r2SCAN shifted to the HSE06 gap run on ordered Mg0.5Cd0.5S (R-3m) finished: calculated onset energy in excess of the band gap Eg = 1.32 eV, optical absorption edge at 10 μm⁻¹ (direct transitions only) = 4.37 eV, 589 nm absorption coefficient due to k-conserving transitions = 0.00 per μm, photovoltaic efficiency limit of a 0.5 μm film from direct optical transitions = 0.8 %
r2SCAN shifted to the HSE06 gap run on Ca2MnAs2 (Cmc21) finished: calculated onset energy in excess of the band gap Eg = 0.37 eV, optical absorption edge at 10 μm⁻¹ (direct transitions only) = 2.39 eV, 589 nm absorption coefficient due to k-conserving transitions = 0.68 per μm, photovoltaic efficiency limit of a 0.5 μm film from direct optical transitions = 16.4 %
r2SCAN+rVV10 shifted to the HSE06 gap run on Sn3PoS8 (R-3m) finished: calculated onset energy in excess of the band gap Eg = 1.03 eV, optical absorption edge at 10 μm⁻¹ (direct transitions only) = 2.53 eV, 589 nm absorption coefficient due to k-conserving transitions = 0.00 per μm, photovoltaic efficiency limit of a 0.5 μm film from direct optical transitions = 6.9 %
r2SCAN+U shifted to the HSE06 gap run on O'3-sodium nickel oxide finished: calculated onset energy in excess of the band gap Eg = 0.29 eV, optical absorption edge at 10 μm⁻¹ (direct transitions only) = 2.74 eV, 589 nm absorption coefficient due to k-conserving transitions = 0.00 per μm, photovoltaic efficiency limit of a 0.5 μm film from direct optical transitions = 10.0 %
r2SCAN shifted to the HSE06 gap run on EuGdCuO4 (I4mm) finished: calculated onset energy in excess of the band gap Eg = 0.59 eV, optical absorption edge at 10 μm⁻¹ (direct transitions only) = 3.55 eV, 589 nm absorption coefficient due to k-conserving transitions = 0.00 per μm, photovoltaic efficiency limit of a 0.5 μm film from direct optical transitions = 3.1 %
r2SCAN+U shifted to the HSE06 gap run on CeFe2F8 (Cm) finished: calculated onset energy in excess of the band gap Eg = 0.39 eV, optical absorption edge at 10 μm⁻¹ (direct transitions only) = 1.66 eV, 589 nm absorption coefficient due to k-conserving transitions = 0.00 per μm, photovoltaic efficiency limit of a 0.5 μm film from direct optical transitions = 5.3 %
r2SCAN shifted to the HSE06 gap run on Ca4PdN2 (Cmcm) finished: calculated onset energy in excess of the band gap Eg = 0.17 eV, optical absorption edge at 10 μm⁻¹ (direct transitions only) = 1.04 eV, 589 nm absorption coefficient due to k-conserving transitions = 32 per μm, photovoltaic efficiency limit of a 0.5 μm film from direct optical transitions = 22.8 %
r2SCAN shifted to the HSE06 gap run on SrYAgS3 (Pnma) finished: calculated onset energy in excess of the band gap Eg = 0.36 eV, optical absorption edge at 10 μm⁻¹ (direct transitions only) = 3.93 eV, 589 nm absorption coefficient due to k-conserving transitions = 0.00 per μm, photovoltaic efficiency limit of a 0.5 μm film from direct optical transitions = 3.9 %